DFT results

formula & space group & case & functional & result \\
\hline
In$_{2}$S & C2/m, monoclinic & - & HSEsol & cell volume per atom 24.8 Å³ per atom \\
Mo$_{2}$Cr$_{3}$Fe & R-3m, rhombohedral & - & DFT-PBEsol & lowest q = 0 optical phonon frequency ν$_{opt}$ (minus sign if imaginary) 131.0 cm^-1 \\
LuIn2Ga2N5 & Imm2 & - & BEEF-vdW & electron effective mass 0.10 m_e \\
BeCu$_{2}$I$_{4}$ & I-42m, tetragonal & - & TM & orientationally averaged effective hole mass (harmonic average) 0.652 m_e \\
ZrNiCuSi2 & I-4m2 & -1.2% uniaxial strain along [100] & DFT (LDA) & average DOS within approximately ±0.2 eV of the Fermi level 0.283 states/eV per atom; E(ε) − E(0) 1.258 meV per atom; uniaxial stress (tension positive) -2.449 GPa \\
ZrFe$_{2}$Ga & Fm-3m, cubic & - & DFT-r2SCAN & average DOS within approximately ±0.2 eV of the Fermi level 0.839 states/eV per atom; mean carrier speed at the Fermi energy 2.501 10⁵ m/s; spin polarization near E$_{F}$ -49.59 %; largest on-site spin moment 2.803 Bohr magnetons \\
NbTaW$_{2}$Si$_{2}$ & Fmm2, orthorhombic & - & MACE-MPA-0 (machine-learned potential) & bulk modulus 265 GPa \\
Li4Co & I4/m & - & DFT-r2SCAN & cell volume per atom 16.0 Å³ per atom \\